DFT results

crystal, system, functional, remark, length of the new Br-Al bond in the product [Å], length of the new B-O bond in the product [Å]
"a-Al2O3 surface, no adsorbates", "ligand transfer O* + BBr3 → O-BBr2* + Br*, which hands Br to a top Al atom (originally bonded to 3 O), 1.11 nm² supercell", r2SCAN+rVV10, one patch of a glass that a learned potential made, 2.28, 1.35